low-cristobalite SiO$_2$(101) (single-silanol coverage: 4.9 nm⁻²), band of the rock of CH3 bonded to Si (mixed with the antisymmetric Si-C stretch of CH3 bonded to Si; motion of the slab's own bonds; the 3rd highest in wavenumber of 3 such; 2 modes per cell) at the reacting site before the step O-SiMe3* + SiH(NMe2)3 → O-SiH(NMe2)2* + SiMe3(NMe2) (earlier: SiMe3(NMe2) binds at O-H and loses NMe2 as HNMe2), supercell cross-section 1.6 nm² / PBEsol (remark: not checked against measurements; less sure, as it couples to atoms that were held) / infrared band strength per cell for out-of-plane polarisation 0.1 km/mol
Si0.5Ge0.5(100), with OH on each dimer's Si and H on its Ge, on alternate sides of the row, band of the Ge-H stretch of GeH bonded to three Si (one mode per cell) at the reacting site after the step O-H* + MoO2Cl2 → O-MoO2Cl* + HCl, 1.2 nm² cell / rev-vdW-DF2 (remark: not checked against measurements; one random arrangement of the alloy; the product may have lower forms) / infrared band strength per cell for out-of-plane polarisation 10 km/mol
bare (111)-oriented Au, band of the symmetric Si-C stretch of CH3 bonded to Si (one mode per cell) at the reacting site after the step SiMe3(NMe2) → SiMe3* + NMe2*, supercell cross-section 1.2 nm² / r2SCAN+rVV10 (remark: not checked against measurements; the real surface's full reconstruction is left out; the product may have lower forms) / infrared band strength per cell for out-of-plane polarisation 13 km/mol
clean Ge(001)-2×1, band of the rock of AsH2 bonded to Ge (one mode per cell) at the reacting site after the step AsH3(g) → AsH2* + H* (at the two atoms of one dimer (bare Ge and bare Ge)), 2.6 nm² cell / r2SCAN+rVV10 (remark: not checked against measurements; the product may have lower forms) / infrared band strength per cell for out-of-plane polarisation 1.3 km/mol
clean wurtzite ZnO(10-10), band of the Mo-O stretch of O bonded to Mo (one mode per cell) at the reacting site after the step MoO2Cl2 → MoO2Cl* + Cl*, supercell cross-section 1.3 nm² / rev-vdW-DF2 (remark: not checked against measurements; the product may have lower forms) / infrared band strength per cell for out-of-plane polarisation 50 km/mol
β-Si$_3$N$_4$(0001) with NH$_2$ and NH coverages of 6.0 and 6.0 nm⁻², band of the N-N stretch of NH2 bonded to N (one mode per cell) at the reacting site after the step N-MoF5* + N2H4 → N-MoF4(NHNH2)* + HF (earlier: MoF6 binds at N-H and loses F as HF; one surface proton had also moved), supercell cross-section 1.5 nm² / rev-vdW-DF2 (remark: not checked against measurements; the product may have lower forms) / infrared band strength per cell for out-of-plane polarisation 0.1 km/mol
bare (110)-oriented Mo, band of the umbrella of CH3 bonded to three Mo (mixed with the antisymmetric deformation of CH3 bonded to three Mo; one mode per cell) at the reacting site after the step AlMe2(OiPr) → AlMe(OiPr)* + Me*, supercell cross-section 1.1 nm² / r2SCAN+rVV10 (remark: not checked against measurements; the product may have lower forms) / infrared band strength per cell for out-of-plane polarisation 10 km/mol
bare W(110), band of the Hf-Cl stretch of Cl bonded to Hf (one mode per cell) at the reacting site after the step HfCl4 → HfCl3* + Cl*, 1.1 nm² cell / PBEsol (remark: not checked against measurements; the product may have lower forms) / infrared band strength per cell for out-of-plane polarisation 20 km/mol
bare (111)-oriented Al, band of the antisymmetric deformation of CH3 bonded to N (4 modes per cell) at the reacting site after the step SiMe3* → SiMe2* + Me* (earlier: SiMe3(NMe2) dissociates at its bond to NMe2), supercell cross-section 1.1 nm² / r2SCAN+rVV10 (remark: not checked against measurements; the product may have lower forms) / infrared band strength per cell for out-of-plane polarisation 8.0 km/mol
Ru(0001), with a quarter layer of O in hcp hollows (2×2), band of the antisymmetric deformation of CH3 bonded to N (mixed with the umbrella of CH3 bonded to N; the higher in wavenumber of 2 such; 15 modes per cell) at the reacting site after the step Ti(NMe2)4 → Ti(NMe2)3* + NMe2*, 1.0 nm² cell / PBEsol (remark: not checked against measurements; the product may have lower forms) / infrared band strength per cell for out-of-plane polarisation 18 km/mol
bare (111)-oriented Ir, band of the symmetric C-H stretch of CH2 bonded to two C (2 modes per cell) at the reacting site after the step Ru(EtCp)2 → C14H17Ru* + H* (Ru(EtCp)2 dissociates at a C-H bond of an ethyl's CH3), supercell cross-section 1.0 nm² / PBEsol (remark: not checked against measurements; the product may have lower forms) / infrared band strength per cell for out-of-plane polarisation 2.2 km/mol
GaN(0001) with 0.75 ML OH and 0.25 ML H$_2$O on the top-layer Ga atoms, band of the torsion of OH bonded to Ga (mixed with the Ga-O stretch of OH bonded to Ga; the highest in wavenumber of 4 such; one mode per cell), supercell cross-section 1.0 nm² / rev-vdW-DF2 (remark: not checked against measurements; the slab has an unscreened polarization field) / infrared band strength per cell for out-of-plane polarisation 2.5 km/mol
a-InGaZnO$_4$ with 6.9 surface OH sites per nm², band of the O-H stretch of OH bonded to Ga and In (one mode per cell) at the reacting site after the step O-H* + O-AlCl2* → (O)2AlCl* + HCl (earlier: AlCl3 monomer binds at O-H and loses Cl as HCl), supercell cross-section 1.2 nm² / PBEsol (remark: not checked against measurements; one small patch, and a learned potential made the glass; other bonds also changed, which the equation doesn't show; the product may have lower forms) / infrared band strength per cell for out-of-plane polarisation 4.4 km/mol
Si(100)-(2×1):H with one H bonded to each Si of every dimer, band of the antisymmetric C-H stretch of CH3 bonded to O (6 modes per cell) at the reacting site after the step Si-H* + Hf(OMe)4 → Si-Hf(OMe)3* + MeOH, supercell cross-section 1.2 nm² / r2SCAN+rVV10 (remark: not checked against measurements; the product may have lower forms) / infrared band strength per cell for out-of-plane polarisation 60 km/mol
hydroxylated monoclinic HfO2(-111), with 2.3 terminal OH and 2.3 bridging OH per nm², band of the C-H stretch of CH3 bonded to Al and Hf (the lower in wavenumber of 2 such; one mode per cell) at the reacting site after the step O-H* + AlMe3 → O-AlMe2* + CH4, 1.3 nm² cell / rev-vdW-DF2 (remark: not checked against measurements; the product may have lower forms) / infrared band strength per cell for out-of-plane polarisation 9.7 km/mol
fully OH-covered Si-face 4H-SiC(0001) surface (one OH on each surface Si), band of the O-H stretch of hydrogen-bonded OH bonded to Si (the highest in wavenumber of 3 such; one mode per cell) at the reacting site after the step O-H* + Hf(NMe2)4 → O-Hf(NMe2)3* + HNMe2, supercell cross-section 1.0 nm² / r2SCAN+rVV10 (remark: not checked against measurements; an idealized termination; the product may have lower forms) / infrared band strength per cell for out-of-plane polarisation 13 km/mol
hydroxylated (0001) surface of hexagonal La$_2$O$_3$ with 10.0 OH groups per square nanometer, band of the bend of OH bonded to three La (mixed with the Hf-O stretch of O bonded to Hf and three La; skeletal bend at La bonded to eight O; the 2nd highest in wavenumber of 3 such; one mode per cell) at the reacting site after the step O-HfCl3* + H2O → O-HfCl2(OH)* + HCl (earlier: HfCl4 binds at O-H and loses Cl as HCl), supercell cross-section 1.2 nm² / r2SCAN+rVV10 (remark: not checked against measurements; one of several forms of this termination; the product may have lower forms; less sure, as it couples to atoms that were held) / infrared band strength per cell for out-of-plane polarisation 22 km/mol
(0001)-oriented α-Al$_2$O$_3$ with a hydroxylated surface (15.3 bridging OH sites/nm²), band of the Al-O stretch of OH bonded to two Al (3 modes per cell) at the reacting site after the step O-H* + HfBr4 → O-HfBr3* + HBr, supercell cross-section 1.4 nm² / PBEsol (remark: not checked against measurements; the product may have lower forms; less sure, as it couples to atoms that were held) / infrared band strength per cell for out-of-plane polarisation 5.6 km/mol
AlN(10-10), with one NH2 on each top Al and one H on each top N, band of the Al-N stretch of NH2 bonded to Al (mixed with the motion of the slab's own bonds; 5 modes per cell) at the reacting site before the step N-H* + N-Hf(NH2)3* → (N)2Hf(NH2)2* + NH3 (earlier: HfCl4 binds at N-H and loses Cl as HCl, then NH3 replaces the grafted group's Cl with NH2, releasing HCl (three times)), 0.9 nm² cell / rev-vdW-DF2 (remark: not checked against measurements) / infrared band strength per cell for out-of-plane polarisation 66 km/mol
bare (110)-oriented Ta, band of the bend of CH bonded to two C and two Ta (mixed with the C-C stretch of CH bonded to two C and Ta; the 5th highest in wavenumber of 9 such; 2 modes per cell) at the reacting site after the step RuCp2 → Ru(C5H5)* + C5H5*, supercell cross-section 1.2 nm² / rev-vdW-DF2 (remark: not checked against measurements; the product may have lower forms) / infrared band strength per cell for out-of-plane polarisation 1.7 km/mol
θ-TaN(0001), with a full layer of NH in the places of the next N, band of the N-H stretch of NH bonded to three Ta (12 modes per cell), supercell cross-section 0.9 nm² / rev-vdW-DF2 (remark: not checked against measurements; an idealized termination) / infrared band strength per cell for out-of-plane polarisation 1.8 km/mol